First-principles data

HgSnSeTe (space group Amm2), cell parameters taken from PbSnSeTe
functional: LDA
density of states within about 0.2 eV of the Fermi level: 0.526 states/eV per atom
mean Fermi velocity: 4.812 10⁵ m/s

Eu<sub>4</sub>Sb<sub>2</sub>O (space group I4/mmm), biaxially strained by +1.6% in the (001) plane
functional: PBEsol
calculated band gap: 0.00 eV

Ti3Cu5 (space group P4/mmm)
functional: EAM (force field)
remark: doubtful: it relaxed to a cell whose proportions differ from the given one's by over 8%
shear modulus (Hill average): 31.68 GPa
Young's modulus (Hill average): 86.89 GPa
elastic constant C11: 120.7 GPa
elastic constant C12: 114.1 GPa
elastic constant C13: 105.7 GPa
elastic constant C33: 121.7 GPa

LaLuV<sub>2</sub>O<sub>8</sub> (space group I-4m2), -2.4% biaxial (100) strain at constant perpendicular cell length
functional: PBEsol
calculated band gap: 2.89 eV

ordered Sn<sub>0.2</sub>Si<sub>0.8</sub>C (space group P3m1)
functional: PET-MAD-S 1.6 (machine-learned potential)
volume: 11.5 Å³/atom

Fe<sub>3</sub>Cd<sub>2</sub>B<sub>2</sub> (space group Cmmm)
functional: PBEsol+DMFT
largest lasting moment of a d shell in the paramagnet: 2.331 μB
largest instantaneous moment of a d shell: 2.558 μB

FePd<sub>4</sub>Ni<sub>4</sub> (space group C2/m), biaxially strained by +2% in the (100) plane
functional: EAM (force field)
energy relative to the unstrained cell: 7.741 meV/atom
mean in-plane stress, positive in tension: 4.711 GPa

SrAsH (space group R3m), biaxially strained by +1.5% in the (0001) plane
functional: PBEsol
mean electron effective mass: 0.36 m_e

PbAs<sub>2</sub>S<sub>4</sub> (space group R-3m)
functional: LDA
calculated smallest direct gap: 0.850 eV

MoRh8 (space group I4/mmm)
functional: PET-OMAD-S (machine-learned potential)
remark: without LO-TO splitting
highest zone-center phonon frequency: 245 cm-1

Na<sub>2</sub>Cd<sub>2</sub>GeSn (space group P-6m2), cell parameters taken from Na<sub>2</sub>Zn<sub>2</sub>GeSn
functional: r2SCAN
density of states within about 0.2 eV of the Fermi level: 0.320 states/eV per atom

TiPtO4 (space group Cmmm)
functional: r2SCAN+D3(BJ)
median energy of the optical transitions: 4.785 eV
energy relative to the Imm2 structure: -7.84 meV/atom

Rb<sub>2</sub>GeClBr<sub>5</sub> (space group I4mm), cell parameters taken from Cs<sub>2</sub>GeClBr<sub>5</sub>
functional: r2SCAN
calculated band gap: 1.30 eV

ThPb (space group Pm-3m)
functional: PET-OMat-S (machine-learned potential)
formation energy: -0.18 eV/atom

Bi<sub>8</sub>TeSe<sub>3</sub>O<sub>2</sub> (space group Pm)
functional: r2SCAN+D3(BJ)
mean distance from the O site to its 6 nearest neighbours: 2.698 Å

Bi<sub>3</sub>GaS<sub>3</sub>Te<sub>3</sub> (space group Pm), biaxially strained by +2.4% in the (001) plane
functional: rev-vdW-DF2
volume: 30.0 Å³/atom